crystal & system & functional & remark & indium-115 quadrupolar coupling C_Q [MHz] \\
\hline
amorphous InGaZnO4 of low density (4.75 g/cm³) & In atom (bonded to 5 O; 2.52 Å from the defect) at an O vacancy holding two H (charge 0; as two H on metals; the missing O was bonded to 1 In and 3 Zn; nearest metals Zn at 1.9 Å, In at 2.0 Å, Zn at 2.1 Å, Zn at 2.9 Å and Zn at 3.1 Å) & HSE06 on r2SCAN geometries & such values missed their lab check, which had only other elements; a learned potential made the glass & -99 \\